Computed values

(101) MgGa2Te4 surface (I-42m), t_film = 5.4 Å by HISS → calculated minimum direct energy gap 2.253 eV
(11-20) HgGe2S2 surface (R-3m), t_film = 5.4 Å by r²SCAN → CBM depth below vacuum 4.25 eV
LiYI4 (P2/m) by mTASK → calculated minimum direct energy gap 3.921 eV
Nb3WMo4 (P4/mmm) by LDA → electronic DOS in a window of about ±0.4 eV centered on the Fermi energy 0.585 states/eV per atom